Task: estimate the PET-OMat-S (machine-learned potential) result for GdYPt2Pb2 (R3m).
Answer: G_Hill 14.35 GPa, Hill-averaged Young's modulus 40.60 GPa, elastic stiffness coefficient c11 97.73 GPa, elastic stiffness coefficient c12 68.72 GPa, elastic stiffness coefficient c13 72.16 GPa and elastic stiffness coefficient c33 93.78 GPa

Task: estimate the GGA-PBE result for RbCaCo4P4 (P4/mmm).
Answer: atomic volume 17 Å3/atom